Calculated properties

We ran DFT-HSE06 on Ni2Si3 [P63/mmc] and found that its atomic volume is 12.8 A^3/atom.
When Tl2MgSrCl6 [R-3] is calculated with DFT-HSE06, the atomic volume is 29.4 A^3/atom.
When Zr2Zn2GaAl [P-6m2] is calculated with optPBE-vdW, the atomic volume is 17.7 A^3/atom.
When Sn2HgCdS2 [Pm] is calculated with PET-OMat-S (machine-learned potential) (remark: doubtful: it relaxed to a cell whose proportions differ from the given one's by over 8%), the atomic volume is 28.5 A^3/atom.